First-principles data

Rb2IrTe2 (#71)
functional: r2SCAN
density: 5.82 g/cm³
energy above competing phases: 170 meV/atom
cohesive energy: 3.30 eV/atom
states at Fermi level: 0.30 per eV per atom

(AsCl4)(AsF6) (#85)
functional: r²SCAN+D4
density: 2.95 g/cm³
energy above competing phases: -74 meV/atom

ZnMn2N2 (#194)
functional: r2SCAN
density: 5.75 g/cm³
cohesive energy: 3.82 eV/atom

TiMnCu (P4/nmm)
functional: r2SCAN
density: 6.42 g/cm³
cohesive energy: 4.02 eV/atom
states at Fermi level: 0.532 per eV per atom

Zr3Ru3As2P (#189)
functional: r2SCAN
density: 8.74 g/cm³
energy above competing phases: 2 meV/atom
cohesive energy: 6.05 eV/atom
states at Fermi level: 0.68 per eV per atom

LuThIr (#62)
functional: r2SCAN
density: 13.48 g/cm³
energy above competing phases: 7 meV/atom
cohesive energy: 6.60 eV/atom
states at Fermi level: 0.52 per eV per atom

As5O6F3 (R3)
functional: PBE
density: 2.29 g/cm³
energy above competing phases: 23 meV/atom
cohesive energy: 4.10 eV/atom

Cs2MnVO4 (#82)
functional: r²SCAN+rVV10
density: 4.92 g/cm³
energy above competing phases: 77 meV/atom
cohesive energy: 4.89 eV/atom

Ba2Co4Ge3As (Amm2)
functional: r2SCAN
density: 6.58 g/cm³
energy above competing phases: 71 meV/atom
cohesive energy: 4.16 eV/atom
states at Fermi level: 0.27 per eV per atom

Zr3MoO9 (P-3)
functional: r²SCAN+rVV10
density: 4.41 g/cm³
energy above competing phases: 81 meV/atom
cohesive energy: 7.01 eV/atom

Ca2MnPCl3 (P3m1)
functional: r²SCAN+rVV10
density: 2.63 g/cm³
cohesive energy: 4.33 eV/atom

BaGa2SiSe6 (P1)
functional: r²SCAN+rVV10
density: 4.94 g/cm³
energy above competing phases: -11 meV/atom
cohesive energy: 3.99 eV/atom
measured: BaGa2SiSe6 (trigonal, R3): density = 4.984 g/cm³ (calculated from X-ray cell)